AlIn2N7Sc4 in R3m, neutral In antisite on the Sc site (site 2 of 4), 42-atom simulation cell by PBE -> mean outward relaxation of the nearest neighbours around the defect 0.061 Å, maximum displacement of a host atom from its unrelaxed position 0.083 Å
NbP2Ta in Cm, neutral P antisite on the Ta site (site 1 of 3), 36-atom simulation cell by r²SCAN -> mean outward relaxation of the nearest neighbours around the defect 0.011 Å, maximum displacement of a host atom from its unrelaxed position 0.056 Å
Si4TiZr in Amm2, neutral Zr-site vacancy, 30-atom simulation cell by r²SCAN -> mean outward relaxation of the nearest neighbours around the defect -0.117 Å, maximum displacement of a host atom from its unrelaxed position 0.214 Å
L21 Co2FeGe, neutral Fe antisite on the Co site, 32-atom simulation cell by PBEsol -> mean outward relaxation of the nearest neighbours around the defect -0.011 Å, maximum displacement of a host atom from its unrelaxed position 0.017 Å
C2HfZr in R-3m, neutral Zr-site vacancy, 28-atom simulation cell by PBE -> mean outward relaxation of the nearest neighbours around the defect 0.110 Å, maximum displacement of a host atom from its unrelaxed position 0.111 Å
AlIn5Sb6 in Pmm2, neutral In-site vacancy (site 2 of 3), 24-atom simulation cell by PBEsol -> mean outward relaxation of the nearest neighbours around the defect -0.442 Å, maximum displacement of a host atom from its unrelaxed position 0.532 Å
Al4Ni3 in P-1, neutral Ni antisite on the Al site (site 2 of 2), 35-atom simulation cell by PBE -> mean outward relaxation of the nearest neighbours around the defect 0.020 Å, maximum displacement of a host atom from its unrelaxed position 0.199 Å
Mg2N4SiSn in I-4, neutral Si antisite on the Sn site, 32-atom simulation cell by PBEsol -> mean outward relaxation of the nearest neighbours around the defect -0.270 Å, maximum displacement of a host atom from its unrelaxed position 0.277 Å